DFT results

1. CoRuP(210) slab (space group Pnma): PET-MAD transition-state energy for splitting H2O by a learned potential, which relaxed the structures 0.27 eV, adsorption energy of whole H2O by a learned potential, which relaxed the structures -0.57 eV, energy of H2O's fragments side by side by a learned potential, which relaxed the structures -0.12 eV
2. CsTa3Se6 (space group P-62m): GGA-PBE density 6.42 g/cm³, energy above competing phases -95 meV/atom, cohesive energy 5.07 eV/atom, states at Fermi level 0.55 per eV per atom
3. Dy3Y2Pd2Pb (space group I-42m): r²SCAN formation energy -0.71 eV per atom
4. Ca2ErCu3 (space group P3m1): r²SCAN, for its lowest face surface energy 0.36 J/m², work function 2.90 eV
5. NiPt2B2 (space group R-3m): GGA-PBE formation energy -0.12 eV per atom
6. Y2BrF5 (space group P2_1/c), start: r²SCAN: GW (G0W0 from r²SCAN) calculated band gap 7.79 eV
7. layered LiRhO2 (space group R-3m), (0001) surface: r²SCAN+rVV10 ionization potential 2.77 eV
8. Ca3Mg2Bi2Te2 (space group R-3m): r²SCAN formation energy -1.24 eV per atom
9. Sr3MgV2O9 (space group P-3m1), compare: mixture: LDA volume in LDA 11.07 Å³ per atom, formation energy in LDA -3.122 eV per atom
10. CaSn2F6 (space group P-1): r²SCAN+rVV10 formation energy -3.06 eV per atom
11. ThSc2ZrSb2 (space group P222_1): r²SCAN+rVV10 calculated band gap 0.00 eV
12. NbPt (space group Cmcm): GGA-PBE formation energy -0.56 eV per atom
13. 10^18.5 cm⁻³ N-doped Cu2O from growth at 900 °C and anion share 1: VASP (PBEsol with hybrid band edges) acceptor level 0.512 eV
14. YSiCl5(001) slab (space group C2/m): r²SCAN+D4 ionization potential 6.54 eV
15. PbInBr3 (space group Cmcm): HSE06 with spin-orbit coupling excess of the least direct gap over the band gap with spin-orbit coupling in HSE06 0.00 eV
16. CdBr2 (space group I-42d): r²SCAN+rVV10 net magnetic moment 0.00 μB per atom
17. Cs2SiSe3 (space group C2/m): r²SCAN+rVV10 formation energy -1.19 eV per atom
18. WOSe3 (space group P2/c): r²SCAN+rVV10 formation energy -0.74 eV per atom
19. PbMgTeO6 (space group P312): r²SCAN density 7.13 g/cm³, energy above competing phases 22 meV/atom, cohesive energy 4.14 eV/atom
20. La7Ni9(110) slab (space group Pm-3m), without spin polarization: r²SCAN work function 2.76 eV
21. Ba2AsI (space group R-3m), interstitial H: the study of a defect (r²SCAN+rVV10, against HSE06's band edges) defect's formation energy in mid-gap, under the growth that favours it 0.89 eV, formation energy of interstitial H⁺ at the valence-band top -0.02 eV
22. TlCd8Rh15O32 (space group R-3m): r²SCAN formation energy -1.05 eV per atom
23. Li2WS4 (space group I-42m): r²SCAN+rVV10 volume 24.2 Å³ per atom
24. LuOAt (space group P4/nmm): r²SCAN electronic permittivity by r2SCAN 5.49